First-principles data

Mo(110)–HfO₂(110) (polar orthorhombic hafnia structure) interface
functional: r²SCAN+rVV10
spacing: 1.76 Å

monoclinic HfTe₃(001) contact to orthorhombic TlI(111)
functional: r²SCAN+rVV10 with HSE06 band edges
remark: this method failed a lab check: a barrier's change between two metals on one substrate
electron barrier: 1.66 eV
hole barrier: 0.589 eV

In₀.₆₂₅Al₀.₃₇₅Sb/In₀.₇₅Al₀.₂₅Sb interface, (001) orientation, at the in-plane lattice constant of InSb
functional: HSE06 with spin–orbit coupling
electron barrier from the first layer into the second: -0.125 eV
hole barrier from the first layer into the second: -0.0168 eV
theoretical first layer's gap: 0.528 eV
theoretical second layer's gap: 0.387 eV

KGdThTe₆ [Imm2]
functional: r²SCAN
net moment: 0.00 μB per atom

δ3-molybdenum mononitride, partner: Mg(0001), face: (1 0 1)
functional: a learned potential, on a structure that it relaxed and DFT didn't
work of adhesion to Mg(0001) by a learned potential, on a structure that it relaxed and DFT didn't: 2.42 J/m²
wetting ratio with Mg(0001) by a learned potential, on a structure that it relaxed and DFT didn't: 1.88

Ba₃Ni/HfO₂ interface
functional: r²SCAN
remark: a learned potential made the glass
work function of the parted electrode: 2.33 eV

hexagonal Ta₂AlC(0001)/cubic TiN(100) junction
functional: r²SCAN+rVV10
work of separation: 2.90 J/m²
shortest distance across: 2.19 Å
contact potential: 2.37 eV

cubic BeSe(110)/orthorhombic InGaN₂(010) [wurtzite (10-10)] junction
functional: r²SCAN+rVV10
work of separation: 1.08 J/m²
shortest distance across: 1.58 Å
interface dipole: 0.922 eV

Al₀.₅₆₂₅Ga₀.₄₃₇₅Sb/In₀.₄₃₇₅Al₀.₅₆₂₅Sb interface, (001) orientation, at the in-plane lattice constant of GaSb
functional: HSE06 with spin–orbit coupling
electron barrier from the first layer into the second: 0.0257 eV
hole barrier from the first layer into the second: -0.120 eV
theoretical first layer's gap: 1.23 eV
theoretical second layer's gap: 1.14 eV

cubic ZnSe(111)A/orthorhombic La₃TaO₇(110) junction
functional: r²SCAN+rVV10
work of separation: 1.23 J/m²
shortest distance across: 1.92 Å
interface dipole: 2.30 eV

tetragonal TiSb₂(101)/hcp Tl(101̄1) junction
functional: r²SCAN+rVV10
work of separation: 1.08 J/m²
shortest distance across: 2.95 Å
contact potential: 0.780 eV

monolayer PtS2 on Cr(110)
functional: r²SCAN+rVV10 with HSE06 band edges
remark: the sheet didn't stay whole; this method failed a lab check: a barrier's change between two contacts, against spectra
electron barrier: 1.38 eV
hole barrier: 1.27 eV

R-3c AlF3(11-20) on P3221 SiO2(01-11), fit 3
functional: r²SCAN+rVV10
shortest distance across: 1.63 Å

Pb(111) contact to BiOCl monolayer
functional: r²SCAN+rVV10
unrelaxed work of separation: 0.294 J/m²
spacing: 3.34 Å
work function of the contact: 3.80 eV
change of vacuum level on adding the sheet: 0.525 eV

HfS₂/Bi₂Te₂S vdW heterojunction
functional: r²SCAN+rVV10
binding energy: 13.8 meV/Å²
spacing: 3.52 Å
interface dipole: 0.0934 eV

orthorhombic AlTaO₄(010) covered by half-Heusler HoAuSn(110)
functional: r²SCAN+rVV10 with HSE06 band edges
remark: 4f levels left out
valence offset (film less substrate): 4.33 eV
conduction offset (film less substrate): -0.614 eV

rhombohedral MgCN₂(011̄2)/monoclinic GaTe(201̄) junction
functional: r²SCAN+rVV10
work of separation: 0.237 J/m²
shortest distance across: 3.20 Å
interface dipole: 0.0900 eV

orthorhombic PdSi(101) contact to rhombohedral KErS₂(101̄4), coincidence cell 2
functional: r²SCAN+rVV10 with HSE06 band edges
remark: this method failed a lab check: a barrier's change between two metals on one substrate; 4f levels left out
electron barrier: 1.26 eV
hole barrier: 1.94 eV

cubic TaN(100)/rhombohedral CaCN₂(112̄0) junction
functional: r²SCAN+rVV10
shortest distance across: 2.34 Å
interface dipole: 1.40 eV

fcc Ag(111) contact to orthorhombic Y₃TaO₇(110)
functional: r²SCAN+rVV10 with HSE06 band edges
remark: this method failed a lab check: a barrier's change between two metals on one substrate
electron barrier: 1.57 eV
hole barrier: 3.50 eV

tetragonal XeF₂(101) covered by orthorhombic SrZrO₃(101)
functional: r²SCAN+rVV10 with HSE06 band edges
valence offset (film less substrate): 1.46 eV
conduction offset (film less substrate): 2.88 eV

β-Ag₂MoO₄(110)/tetragonal InGaSb₂(100) [zincblende (110)] junction
functional: r²SCAN+rVV10
work of separation: 0.985 J/m²
shortest distance across: 1.89 Å
interface dipole: -0.0244 eV

P63mc MgTe(10-10) on P63/mmc MoSe2(0001), fit 2
functional: r²SCAN+rVV10
work of separation: 0.205 J/m²
shortest distance across: 3.29 Å
interface dipole: 0.412 eV

Cmcm Nb2B3(010) on Fddd Sc2Se3(001)
functional: r²SCAN+rVV10
shortest distance across: 2.54 Å
interface dipole: -0.298 eV